Computed values

* AsBa<sub>2</sub>MgP (space group C2/m): HSE06 calculated direct band gap 1.30 eV, calculated E<sub>g</sub> (with SOC) 1.30 eV
* SiV<sub>2</sub> (space group Pnma), spin-unpolarized: r²SCAN mass per unit volume 5.47 g/cc, E<sub>coh</sub> 5.21 eV atom⁻¹, density of states at the Fermi energy 0.44 per eV per atom [measured: SiV2 (phase not stated): density = 5.48 g/cm³ (288 to 298 K)]
* K3Eu(PO4)2 (space group P21/m): r²SCAN bulk modulus B 57 GPa
* B<sub>8</sub>ScSi<sub>2</sub>Y<sub>4</sub> (space group P4/mbm): r²SCAN atomic volume 13.7 Å3/atom
* O<sub>4</sub>VZn<sub>2</sub> (space group P4<sub>1</sub>22): r²SCAN mass per unit volume 5.53 g/cc, energy relative to the most stable decomposition products 23 meV/atom, E<sub>coh</sub> 4.76 eV atom⁻¹ [measured: O4VZn2 (Fd-3m): density = 5200 kg/m³]
* Cu<sub>2</sub>GaLa<sub>2</sub> (space group Immm), (001) facet: r²SCAN (remark: on (001), O next to La, H to Cu and La) E<sub>a</sub>(H<sub>2</sub>O* dissociation, r2SCAN) 0.16 eV, r2SCAN energy of H<sub>2</sub>O fragments coadsorbed on neighboring sites -2.92 eV, DFT-r2SCAN transition-state energy for bond cleavage in H<sub>2</sub>O -0.689 eV
* InPt<sub>5</sub>Si (space group P4/mmm): r²SCAN atomic volume 15.9 Å3/atom
* CoIr<sub>2</sub>Te<sub>6</sub> (space group C2/m): r²SCAN E<sub>form</sub> -0.25 eV atom⁻¹